Crystal & Method & Remark & log10 of the rate constant of the forward reaction in s⁻¹ at 200 °C & log10 of the rate constant of the forward reaction in s⁻¹ at 300 °C & log10 of the rate constant of the forward reaction in s⁻¹ at 400 °C & log₁₀(k_−1/s⁻¹), reverse step, per site with θ = 1 for each reacting adsorbate, T = 300 °C \\
\hline
reaction Ru(Cp)* → Ru(cyclo[CCHCHCHCH])* + H* on Ru(10-11) & harmonic transition-state theory on optB88-vdW//rev-vdW-DF2 & the same calculation in rev-vdW-DF2 missed its lab check on barriers & 3.1 & 4.7 & 5.9 & 4.4 \\
the reaction SiBr2Cl* → SiBrCl* + Br* on Si-terminated tetragonal MoSi2(112) & harmonic transition-state theory on RPBE//rev-vdW-DF2 & - & 7.7 & 8.5 & 9.1 & 6.4 \\